1. GaN (P63mc) with As on 2.78% of the N sites (1.2×10²¹ cm⁻³), periodic array of neutral dopants, at the undoped r2SCAN lattice, no spin-orbit coupling: r2SCAN (remark: not checked against measurements; the valence band edge is ill-defined) calculated average in-gap impurity band energy relative to the VBM 0.25 eV, calculated offset from the valence band maximum to the bottom of the in-gap dopant band 0.04 eV, calculated top of the impurity band in the band gap, measured from the valence band maximum 0.54 eV, filling fraction of the dopant-induced band in the gap 100 %, As contribution to the impurity band in the band gap 22 %, weight on the first coordination shell of As of the impurity band (IB) within the bandgap 16 %
2. As-doped β-Ga2O3 (C2/m, 1.67% of Ga sites substituted, 6.3×10²⁰ cm⁻³), periodic array of neutral dopants, site beside 6 O, at the undoped r2SCAN lattice, site symmetry m, no spin-orbit coupling: LAK on r2SCAN geometries (remark: not checked against measurements; another form is close in energy, and other methods may prefer it) calculated average in-gap impurity band energy relative to the VBM 1.68 eV, calculated offset from the valence band maximum to the bottom of the in-gap dopant band 1.63 eV, calculated top of the impurity band in the band gap, measured from the valence band maximum 1.70 eV, filling fraction of the dopant-induced band in the gap 100 %, As contribution to the impurity band in the band gap 29 %, weight on the first coordination shell of As of the impurity band (IB) within the bandgap 57 %
3. GaSb (F-43m) at a substitutional C doping level of 2.7×10²⁰ cm⁻³ (Ga-site dopant fraction x = 1.56%), periodic array of neutral dopants, at the undoped r2SCAN+rVV10 lattice, no spin-orbit coupling: LAK on r2SCAN geometries (remark: not checked against measurements) calculated average in-gap impurity band energy relative to the VBM 0.48 eV, calculated offset from the valence band maximum to the bottom of the in-gap dopant band 0.00 eV, calculated top of the impurity band in the band gap, measured from the valence band maximum 0.61 eV, filling fraction of the dopant-induced band in the gap 51 %, C contribution to the impurity band in the band gap 12 %, weight on the first coordination shell of C of the impurity band (IB) within the bandgap 37 %